DFT results

We ran transition-state theory on RPBE with r2SCAN+rVV10's prefactor on a lone Hf adatom at a square-microfaceted A step on Cu(111) (remark: the same calculation in r2SCAN+rVV10 missed its lab check on barriers; the adatom is metastable, as it's lower once it enters or rearranges the surface) and found that its interlayer mass-transport rate per path, hopping mechanism, downward, at 25 °C is 5.1e-05 s⁻¹, its interlayer mass-transport rate per path, hopping mechanism, downward, at 100 °C is 0.11 s⁻¹, its interlayer mass-transport rate per path, hopping mechanism, downward, at 250 °C is 680 s⁻¹ and its interlayer mass-transport rate per path, hopping mechanism, downward, at 400 °C is 87000 s⁻¹. We ran transition-state theory on RPBE with r2SCAN+rVV10's prefactor on a single Hf adatom at an A step (with a square microfacet) of Ag(111) (remark: the same calculation in r2SCAN+rVV10 missed its lab check on barriers; the adatom is metastable, as it's lower once it enters or rearranges the surface) and found that its interlayer mass-transport rate per path, hopping mechanism, downward, at 25 °C is 0.077 s⁻¹, its interlayer mass-transport rate per path, hopping mechanism, downward, at 100 °C is 38 s⁻¹, its interlayer mass-transport rate per path, hopping mechanism, downward, at 250 °C is 45000 s⁻¹ and its interlayer mass-transport rate per path, hopping mechanism, downward, at 400 °C is 2.2e+06 s⁻¹. We ran transition-state theory on PBEsol on a single Pd adatom at a close-packed step of Ta(110) (remark: the same calculation in r2SCAN+rVV10 missed its lab check on barriers) and found that its interlayer mass-transport rate per path, hopping mechanism, downward, at 25 °C is 7.8e-08 s⁻¹, its interlayer mass-transport rate per path, hopping mechanism, downward, at 100 °C is 0.00060 s⁻¹, its interlayer mass-transport rate per path, hopping mechanism, downward, at 250 °C is 16 s⁻¹ and its interlayer mass-transport rate per path, hopping mechanism, downward, at 400 °C is 4500 s⁻¹. When a single Pd adatom at a B step (with a triangular microfacet) of Ir(111) is calculated with transition-state theory on RPBE with r2SCAN+rVV10's prefactor (remark: the same calculation in r2SCAN+rVV10 missed its lab check on barriers), the interlayer mass-transport rate per path, hopping mechanism, downward, at 25 °C is 29000 s⁻¹, the interlayer mass-transport rate per path, hopping mechanism, downward, at 100 °C is 1.1e+06 s⁻¹, the interlayer mass-transport rate per path, hopping mechanism, downward, at 250 °C is 6.4e+07 s⁻¹ and the interlayer mass-transport rate per path, hopping mechanism, downward, at 400 °C is 6.2e+08 s⁻¹.